First-principles data

compound, system, functional, remark, result
Al(C₂H₅)₃ on the Al-terminated RuAl(100) surface with a precoverage of 3.1 Cp per nm², A = 1.61 nm², RPBE//rev-vdW-DF2, the same calculation in rev-vdW-DF2 missed its lab check on clean surfaces, chemisorption or physisorption energy (negative if bound) 0.40 eV
a shorted capacitor of polar (Pca21) ZrO2 (001) between Ti-ended TiB2(0001) electrodes, "8 cation planes thick, AlB2-type TiB2 strained to fit the film, abrupt single-domain model, polarization counted from cubic fluorite", r²SCAN+rVV10, this method missed its lab check; includes any change in the interface's bonding, n-type Schottky barrier for P away from the electrode relative to P toward it 0.37 eV; effective charge-screening length l_eff 0.033 Å